{"compound": "bare W(110)", "system": "reaction Mo(NtBu)2(NMe2)2 → Mo(NtBu)2(NMe2)* + NMe2* (Mo(NtBu)2(NMe2)2 = bis(tert-butylimido)bis(dimethylamido)molybdenum) at a full inhibitor layer of butanethiol (bound by BuSH → C4H9* + S* + ½ H2; 2.7 per nm²), 1.48 nm² cell", "method": "r²SCAN+rVV10", "remark": "an unconfirmed saddle; the inhibitors move aside, over an unknown barrier", "Bader net atomic charge of the reacting W at the saddle point [e]": 0.51, "Bader net atomic charge of the reacting Mo at the saddle point [e]": 2.08, "Bader net atomic charge of the reacting N at the saddle point [e]": -1.17}